Simulation summary

iridium nickel silicide (IrNiSi2) (Pmm2, #25), Sn_Si center (site 4 of 6), x_Sn = 16.7%; MS2; density of states within about 0.4 eV of the Fermi level 0.339 states/eV per atom
rock salt niobium monocarbide (Fm-3m, #225), Ta_Nb center, site fraction 1/16; DFT-LDA; density of states within about 0.4 eV of the Fermi level 0.369 states/eV per atom
niobium tungsten sulfide (NbW3S8) (Pmm2, #25), V_S⁰ center (site 1 of 4), 24-atom simulation cell; GFN1-xTB (tight binding); density of states within about 0.4 eV of the Fermi level 0.342 states/eV per atom
Si2GeSn (P3m1, #156), Bi_Sn center (next to 3 Ge and 1 Si), x_Bi = 12.5%; r²SCAN; density of states within about 0.4 eV of the Fermi level 0.125 states/eV per atom
RhPtO4 (Cmmm); optB88-vdW; density of states within about 0.4 eV of the Fermi level 0.609 states/eV per atom
InGaSbAs (P3m1, #156), Se_Sb center, x_Se = 25%; GGA-PBE; density of states within about 0.4 eV of the Fermi level 0.194 states/eV per atom
TaMoS2Te2 (P-6m2, #187); GGA-PBE; density of states within about 0.4 eV of the Fermi level 0.530 states/eV per atom
bcc iron (Im-3m, #229); GGA-PBEsol; density of states within about 0.4 eV of the Fermi level 0.928 states/eV per atom; spin polarisation near the Fermi level 34.26 %; largest spin moment on one atom 2.089 μB [measured: ordered moment = 2.2 μB (bcc, for Fe, 0 K, neutron diffraction)]